Computed values

At the optB88-vdW level, NbTa2K3O9 (space group No. 123) shows a calculated width of the largest electronic gap close to E_F of 1.657 eV and a calculated energy gap between occupied and unoccupied states of 1.657 eV. According to DFT (r2SCAN), a tellurium atom occupying an arsenic lattice site (next to 1 Sn and 3 Zn) in SnZnAs2 (space group No. 160) (1 in 14) has a lattice parameter a of 4.199 Å, a lattice constant c of 20.42 Å, an avg. dopant–NN distance (4 neighbors) of 2.729 Å and a ΔV_atom/V_atom of 2.621 %. According to optB88-vdW, a zinc atom occupying a lithium lattice site in LiNbO3-type TaLiO3 (1 in 8) (remark: doubtful: it includes the strain energy of another functional's geometry) has a ΔE_sub of 3.23 eV. According to DFT-LDA, Ti2Zr4NbHfSi8 (space group No. 6) (remark: doubtful: it includes the strain energy of another functional's geometry) has a ΔH_f of -0.89 eV/atom. At the r²SCAN+D3(BJ) level, a two-dimensional structure of WNbSe4 (space group No. 12) (2 layers) shows a work function φ of 5.53 eV. At the vdW-DF-cx level, the PtRu (11-20) surface (space group No. 187) (8.2 Å film) shows a work function φ of 5.16 eV. According to DFT (r2SCAN), the alpha-cristobalite SiO2 (0 0 1) surface (7.0 Å film) has a CBM depth below vacuum of 4.36 eV. When SiO2 (amorphous) is measured, the electron affinity is 0.9 eV (298 K). According to DFT (PBEsol), the HfTiCN (11-20) surface (space group No. 160) (7.9 Å film) (remark: doubtful: it includes the strain energy of another functional's geometry) has an E_surf of 3.43 J/m^2.